YAgTe$_2$ [P$\bar{4}$2$_1$m] was studied in PET-MAD-S 1.6 (machine-learned potential), where its V/N equals 29.8 Å³ per atom.
Y5In [P4/mmm] was studied in HSE06 hybrid DFT, where its V/N equals 31.4 Å³ per atom.